Calculated properties

Compound; Case; Method; Remark; Result
Cl_i in a-In-Ga-Zn-O (In:Ga:Zn = 3:2:1); at a site hosting a chloride anion at q = -1, Cl coordinated to two In (2.60 Å, 2.85 Å), E_F = E_C, ½Cl2 reference; r2SCAN; "a learned potential made the glass; not checked against measurements; one site in one model; includes a lasting rearrangement of the glass"; E_f (q = -1) -0.63 eV
Zr(CH3)Cl3 on Al-terminated ZrAl3(110) with the ZrAl₃-type (D0₂₃) structure; -; r2SCAN+rVV10//rev-vdW-DF2; the same calculation in rev-vdW-DF2 missed its lab check; formation energy relative to Zr(s), CH4(g), HCl(g) and H2(g) -6.27 eV
Cu(CH3N(CH3)CH2C(CH3)O) adsorbed on Al/Cu-terminated η2-CuAl(001) (axes b < c < a); -; r2SCAN+rVV10//rev-vdW-DF2; the same calculation in rev-vdW-DF2 missed its lab check; formation energy E_f with respect to solid copper and gaseous CH4, H2O, NH3 and H2 3.93 eV
Al(CH3)2 on the Al-terminated RuAl(100) surface with a precoverage of 3.1 Cp per nm²; slab cell with a surface area of 1.61 nm²; rev-vdW-DF2; "this method missed its lab check on clean surfaces; an adsorbed state may be short-lived"; E_f [reference phases: Al(s), CH4(g), H2(g)] 1.04 eV
an O vacancy in amorphous In-Sn-Zn oxide (In:Sn:Zn = 4:1:1); mean over 3 sites with 2 In + 1 Sn around the O site, Fermi level at the conduction band minimum, against ½O2; HSE06; "a learned potential made the glass; not checked against measurements"; E_f (q = +2) 1.31 eV
COOH on the dmpd-covered Ru(0001) surface (1.3 dmpd nm⁻²); 1.59 nm² cell, dmpd: 2,4-dimethylpentadienyl; RPBE//rev-vdW-DF2; the same calculation in rev-vdW-DF2 missed its lab check on clean surfaces; ΔE_f (vs. H2O(g), CH4(g), H2(g)) 1.86 eV
O_i in a-In-Ga-Zn-O (In:Ga:Zn = 1:4:1); site adopting a peroxide structure at charge 0, where one O sits 1.94 Å from Ga and 2.22 Å from In, and the other 1.93 and 2.27 Å from two Ga, electron chemical potential at the CBM, energies relative to ½O2; HSE06; "a learned potential made the glass; not checked against measurements, and a related check on crystals missed; one site in one model"; "E_f (q = 0) 1.27 eV; E_f (q = -2) -2.10 eV"
CH3O on Ir(111) with 2.9 preadsorbed CH2CHCH2 per nm²; slab cell with a surface area of 1.03 nm²; optB88-vdW//rev-vdW-DF2; the same calculation in rev-vdW-DF2 missed its lab check on clean surfaces; "ΔE_f (vs. CH4(g), H2O(g), H2(g)) 1.04 eV; ΔΔE_ads vs. clean surface (positive = weaker binding) -0.03 eV"
NH2 on Mo(321) with 2.7 preadsorbed CH2CHCH2 per nm²; slab cell with a surface area of 1.11 nm²; RPBE//rev-vdW-DF2; the same calculation in rev-vdW-DF2 missed its lab check on clean surfaces; "formation energy relative to NH3(g) and H2(g) -0.59 eV; ΔΔE_ads vs. clean surface (positive = weaker binding) 0.72 eV"
near-interface oxygen vacancy in the Al2O3/In-terminated InP(001) stack; 0.1 Å into the amorphous Al2O3 from interface 1, the upper cation-terminated (001) face of InP against Al2O3, at a site bonded to 1 Al + 2 In, Fermi level at the VBM of InP, against O2 molecules; HISS; "one site in one model; includes a wider rearrangement of the stack; not checked against measurements"; "E_f (q = 0) 4.66 eV; E_f (q = -2) 9.19 eV"
near-interface W_Ga in an a-Al2O3/a-InGaZnO4 stack; 0.6 Å into the amorphous InGaZnO4 from interface 2, at a site bonded to 5 O, Fermi level at the VBM of amorphous InGaZnO4, against bcc W and α-Ga; HISS; "one site in one model; a hybrid's energy for a metal is a doubtful reference; not checked against measurements"; E_f (q = +1) -2.36 eV
O vacancy near the o-Hf0.5Zr0.5O2(100)/a-Al2O3 interface; 0.1 Å into the amorphous Al2O3 from interface 2, at a site bonded to 2 Al + 1 Hf + 1 Zr, Fermi level at the VBM of orthorhombic Hf0.5Zr0.5O2, against O2 molecules; HISS; "one site in one model; a lower structure may be missing; not checked against measurements"; E_f (q = +2) -3.60 eV
interstitial Cl in amorphous Ga2O3; at a site where it rests at charge -1 as a chloride ion, with Cl bonded to Ga at 2.63 Å, Fermi level at the conduction band minimum, against ½Cl2; r2SCAN; "a learned potential made the glass; not checked against measurements; one site in one model"; E_f (q = -1) -0.84 eV
near-interface V_O, amorphous HfO2 on 1L WS2; a-HfO2, distance to interface 2: 3.0 Å, site coordination: 4 Hf, E_F = E_VBM(ML WS2), reference: O2 molecule; HSE06+D3(BJ); "one site in one model; not checked against measurements"; "E_f (q = +1) 4.14 eV; E_f (q = 0) 6.51 eV"
SiH3SiH2* on hfac-precovered Rh(211) (1.7 hfac/nm²); 1.78 nm² cell, hfac: hexafluoroacetylacetonate; rev-vdW-DF2; "this method missed its lab check on clean surfaces; the layer rearranges into a higher form than its reference, and a lower one may exist; an adsorbate has partly split; an adsorbed state may be short-lived; the layer has a lower arrangement that the search missed; the search may have missed a lower arrangement of the layer"; formation energy relative to SiH4(g) and H2(g) -2.73 eV
H_i in the interface region of Al2O3 on In-terminated InAs(001); 0.1 Å into the amorphous Al2O3 from interface 2, the lower cation-terminated (001) face of InAs against Al2O3, bonded to 1 O at charge +1, bonded to 1 O at charge -1, Fermi level at the VBM of InAs, against H2 molecules; r2SCAN; "one site in one model; includes a wider rearrangement of the stack; the H stays a proton, with its electrons on the stack's own atoms; a charge may be bound only by the small cell; not checked against measurements"; E_f (q = 0) -0.76 eV